Calculated properties

Q: What does SevenNet-0 (machine-learned potential) give for HfSn2SiO8 (space group Pmmm) (+1% biaxial strain in the (001) plane)?
A: The energy relative to the unstrained cell is 3.883 meV/atom and the mean in-plane stress, positive in tension is 5.299 GPa.

Task: estimate the PBE result for tetragonal Sr<sub>2</sub>ZrRuO<sub>6</sub> (space group I4/m, no. 87) (at 1.5 GPa).
Answer: density of states within about 0.2 eV of the Fermi level 0.247 states/eV per atom, spin polarisation near the Fermi level -98.25 % and largest spin moment on one atom 1.458 μB

Task: estimate the LDA result for monoclinic HfPtSe<sub>2</sub>Te<sub>2</sub> (space group Pm, no. 6).
Answer: density of states within about 0.2 eV of the Fermi level 0.251 states/eV per atom

Task: estimate the PBEsol+D3 result for H12CuSnN2O6 (space group P-1) (-3% biaxial strain in the (100) plane).
Answer: mean electron mass 2.87 m_e